| Crystal | Space group | Theory | Ionisation energy by DD-RSH-CAM [eV] | Electron affinity by DD-RSH-CAM [eV] |
|---|---|---|---|---|
| pseudowollastonite-type strontium metasilicate(1 0 -1) | - | DD-RSH-CAM, as a correction to r2SCAN+rVV10 | 9.72 | 0.76 |
| ZnAlSbTe(11-20) | R3m, no. 160 | DD-RSH-CAM, as a correction to r2SCAN+rVV10 | 5.41 | 3.13 |